DFT results

Ti12CO3N2 (Cmm2), at 10 GPa | HSE06 hybrid DFT | cell volume per atom: 12 Å³ per atom
Bi₄AuPd₅ (Immm), at 6 GPa | r2SCAN meta-GGA | cell volume per atom: 20 Å³ per atom
Sc₅SbBi₄ (Immm) | r2SCAN meta-GGA | cell volume per atom: 27 Å³ per atom
Hf₄C₃O (R3̄m) | MACE-MPA-0 (machine-learned potential) | cell volume per atom: 12 Å³ per atom
Al₅Ag₃ (Cm), +1% biaxial strain in the (001) plane | r2SCAN meta-GGA | cell volume per atom: 17 Å³ per atom
C₃H₂₀N₄S₁₀ (Fmm2), at 1 GPa | MACE-MPA-0+D3(BJ) (machine-learned potential) | cell volume per atom: 13 Å³ per atom
ordered ScTe₀.₇₅Se₀.₂₅ (Cmmm), -2.4% uniaxial strain along [100] | GGA-PBEsol | cell volume per atom: 23 Å³ per atom
ZnAgCu₃ (C2/c) | r2SCAN meta-GGA | cell volume per atom: 13 Å³ per atom
Al₂Co₂Ge (P3̄m1) | r2SCAN meta-GGA | cell volume per atom: 13 Å³ per atom
SrCrO2 (P4/mmm), -1% biaxial strain in the (100) plane | r2SCAN meta-GGA | cell volume per atom: 13 Å³ per atom
Pt5Au (Cmmm) | TM | cell volume per atom: 15 Å³ per atom
Mg2CuGaSe4 (I-4), at 6 GPa | GGA-PBEsol | cell volume per atom: 22 Å³ per atom